DFT results

Crystal	Symmetry	Method	Result
BaRh5As2	Immm	r2SCAN	arsenic 4p occupation number per atom 3.4; arsenic 4p band centre (filled states only, Fermi level at zero) -4.92 eV
MnP2S6	C2	r2SCAN+rVV10	manganese 3d occupation number per atom 5.3; Mn 3d-band center vs. VBM (occupied states) -3.20 eV; phosphorus 3p occupation number per atom 2.9; sulfur 3p occupation number per atom 4.5; S 3p-band center vs. VBM (occupied states) -2.66 eV
LuIrSn	No. 189	r2SCAN	tin 5s occupation number per atom 1.3; tin 5s band centre (filled states only, Fermi level at zero) -8.08 eV; tin 5p occupation number per atom 2.8; tin 5p band centre (filled states only, Fermi level at zero) -3.36 eV
Ca$_3$Fe$_2$Hf$_2$SiO$_{12}$	No. 142	r2SCAN+U	oxygen 2p occupation number per atom 5.2; O 2p-band center vs. VBM (occupied states) -2.33 eV
Zr$_4$FeCoAs$_2$	No. 6	r2SCAN	zirconium 4d occupation number per atom 3.1; zirconium 4d band centre (filled states only, Fermi level at zero) -2.04 eV; iron 3d occupation number per atom 6.7; iron 3d band centre (filled states only, Fermi level at zero) -2.27 eV; cobalt 3d occupation number per atom 7.9; cobalt 3d band centre (filled states only, Fermi level at zero) -1.78 eV
NbSbO4	P-1	r2SCAN	oxygen 2p occupation number per atom 4.9; O 2p-band center vs. VBM (occupied states) -3.28 eV
C$_{14}$H$_{16}$NiO$_2$P$_2$Se$_4$	No. 2	r2SCAN+rVV10	nickel 3d occupation number per atom 8.8; Ni 3d-band center vs. VBM (occupied states) -0.96 eV; hydrogen 1s occupation number per atom 0.7; H 1s-band center vs. VBM (occupied states) -6.55 eV; carbon 2p occupation number per atom 2.9; C 2p-band center vs. VBM (occupied states) -5.83 eV
KAg$_3$Cd(CN)$_6$	No. 149	r2SCAN	carbon 2p occupation number per atom 2.5; C 2p-band center vs. VBM (occupied states) -3.44 eV; nitrogen 2p occupation number per atom 3.7; N 2p-band center vs. VBM (occupied states) -3.42 eV
Cs$_2$SnAs$_2$S$_6$	No. 164	r2SCAN+rVV10	cesium 5p occupation number per atom 6.0; Cs 5p-band center vs. VBM (occupied states) -7.89 eV; tin 5s occupation number per atom 1.2; Sn 5s-band center vs. VBM (occupied states) -8.14 eV; tin 5p occupation number per atom 2.0; arsenic 4s occupation number per atom 1.7
TaSbF$_{10}$	No. 2	r2SCAN+rVV10	fluorine 2p occupation number per atom 5.5; F 2p-band center vs. VBM (occupied states) -1.61 eV
Ca3IrCu2	Pnma	r2SCAN	iridium 5d occupation number per atom 8.7; iridium 5d band centre (filled states only, Fermi level at zero) -2.28 eV; copper 3d occupation number per atom 9.8; copper 3d band centre (filled states only, Fermi level at zero) -2.90 eV
W5Mo3	P4/mmm	r2SCAN	tungsten 5d occupation number per atom 4.9; tungsten 5d band centre (filled states only, Fermi level at zero) -3.17 eV; molybdenum 4d occupation number per atom 5.2; molybdenum 4d band centre (filled states only, Fermi level at zero) -3.11 eV